With ωB97X-D3(BJ), we obtain for gaseous CBr2I⁻ (singlet, anion of: dibromoiodomethyl radical) a distance between the central C atom and a coordinating Br atom of 2.017 Å, a d(C–I) of 2.226 Å, a Br–C–Br angle of 104 degrees and a Br-C-I bond angle of 104 degrees.